Crystal; Case; Theory; Remark; Change in adsorption energy from the clean surface (positive if weaker) [eV]
Co(iPr-amd)2 adsorbed on Si-terminated CoSi2(111) precovered with 0.7 iPr-amd per nm²; 1.49 nm² cell, iPr-amd: N,N'-diisopropylacetamidinate; r2SCAN+rVV10//rev-vdW-DF2; "the same calculation in rev-vdW-DF2 missed its lab check on clean surfaces; may be bound too weakly, as this method favours another spin; it binds differently on the clean surface"; 1.13